PBEsol predicts that a neutral vacancy on the lanthanum sublattice (next to 4 Ba and 8 La) in Ba1 La4 (space group I4/mmm) (simulation box of 25 atoms) has a density of states within about 0.4 eV of the Fermi energy of 1.560 states/eV per atom.
LAK gives a neutral hafnium antisite on the vanadium site in Hf1 Mn4 V1 (space group F-43m) (simulation box of 24 atoms) (remark: doubtful) a density of states within about 0.4 eV of the Fermi energy of 0.889 states/eV per atom, an electron spin polarization in an energy window around E_F of 6.49 %, a net spin magnetic moment per cell of 22.32 μB and a largest atomic spin magnetic moment of 2.479 μB.
GAM predicts that a neutral vacancy on the ruthenium sublattice (next to 6 Al, 2 Nb and 6 Ru) in Al5 Nb1 Ni1 Ru5 (space group I-4m2) (simulation box of 24 atoms) has a density of states within about 0.4 eV of the Fermi energy of 0.399 states/eV per atom.
vdW-DF2 predicts that Bi5 La3 Nb1 (space group P63/mcm) has a density of states within about 0.4 eV of the Fermi energy of 0.702 states/eV per atom.
r²SCAN+SOC gives a cadmium-for-aluminum substitution (14-fold site) in Al2 Ni4 Sc1 Ti1 (space group P4/mmm) (1 out of 8) a density of states within about 0.4 eV of the Fermi energy of 0.643 states/eV per atom.
HSE06 predicts that a sodium-for-calcium substitution in Ca1 In3 (space group P63/mmc) (1 out of 6) has a density of states within about 0.4 eV of the Fermi energy of 0.446 states/eV per atom.
PBEsol+D3(BJ) gives B1 C1 La6 Mg4 (space group C2/m) (remark: doubtful: the average over energy may be far from the value at the Fermi level itself, and can even change the other way) a density of states within about 0.4 eV of the Fermi energy of 0.969 states/eV per atom.
MS-B86bl gives Na substituting for Ti in B11 TiAu (space group P4/nmm) (5% Na) a density of states within about 0.4 eV of the Fermi energy of 0.669 states/eV per atom.